According to PBEsol ΔSCF on HSE06 geometries, an added P atom (bonded to 3 O at 1.59 to 1.64 Å; 4.3 Å into the amorphous SiO2 from the interface) at a Si dangling bond (backed by three O) with P in place of the Si (charge 0; 4.3 Å into the amorphous SiO2 from the interface) in a stack of SiO2 on strained Si0.75Ge0.25(110) lattice-matched in plane to Si (remark: atoms' shifts narrowly missed their lab check; one small model of the interface) has a phosphorus 2p3/2 core-electron binding energy (ref. Si0.75Ge0.25 VBM, single-line experimental calibration) of 133.04 eV.